DFT results

formula & case & theory & remark & thermodynamic transition level ε(0/-1) relative to the valence band maximum of amorphous In$_{2}$O$_{3}$ [eV] \\
\hline
substitutional In on an Hf site near the amorphous HfO$_{2}$/amorphous In$_{2}$O$_{3}$ interface & d = 2.2 Å from interface 1 into a-HfO$_{2}$, local coordination 6 × O & HISS & one site in one model; a metastable level in HSE06; the same calculation in HSE06 missed its lab check & 1.52 \\